Task: estimate the RPBE result for Mo self-diffusion along the Σ19 (116)[1-10] symmetric tilt grain boundary in bcc Mo (remark: the same calculation in r2SCAN missed its lab check).
Answer: E_m(V_Mo) along [1-10] 0.56 eV, E_m(V_Mo) along [33-1] 1.90 eV and E_m(Mo_i) along [1-10], self-interstitial 0.77 eV